- Sn-doped Σ5 (310)[001] symmetric tilt grain boundary in fcc Ir, on Ir sites, solute coverage 4.28 atoms/nm²: r2SCAN + Landauer transport (remark: this method missed its lab check on pure metals' clean boundaries; the solute changed the boundary's structure; may not be converged) change in specific resistance relative to the clean grain boundary 0.048 fΩ m², AR 0.837 fΩ m², average probability of electron reflection 63.1 %, Landauer conductance per unit area 0.7537 ×10¹⁵ S/m²
- Cl in the Σ11 (113) symmetric grain boundary with a [1-10] tilt axis in bcc W, interstitial dopant, areal concentration 3.0×10¹⁸ m⁻²: PBEsol + Landauer transport (remark: the same calculation in r2SCAN missed its lab check on pure metals' clean boundaries; the solute changed the boundary's structure; the functionals differ widely on the added resistance; may not be converged) change in specific resistance relative to the clean grain boundary 0.41 fΩ m², AR 1.65 fΩ m², average probability of electron reflection 60.8 %, Landauer conductance per unit area 0.3681 ×10¹⁵ S/m²
- Σ5 (210)[001] symmetric tilt GB in CsCl-type NiAl with Co on Al sites, solute coverage of 5.45 nm⁻²: r2SCAN + Landauer transport (remark: this method missed its lab check on pure metals' clean boundaries; what a magnetic solute adds depends strongly on the functional; may not be converged) change in specific resistance relative to the clean grain boundary 0.402 fΩ m², AR 1.22 fΩ m², average probability of electron reflection 55.4 %, Landauer conductance per unit area 0.4539 ×10¹⁵ S/m²
- phosphorus at the Σ27 (115)[1-10] symmetric tilt grain boundary in fcc Cu, on Cu sites, solute coverage 1.0 atoms/nm²: PBEsol + Landauer transport (remark: the same calculation in r2SCAN missed its lab check on pure metals' clean boundaries; may depend on the cell's size; may not be converged; the boundary changed form in its last relaxation) change in specific resistance relative to the clean grain boundary 0.085 fΩ m², AR 0.206 fΩ m², average probability of electron reflection 18.9 %, Landauer conductance per unit area 0.9181 ×10¹⁵ S/m²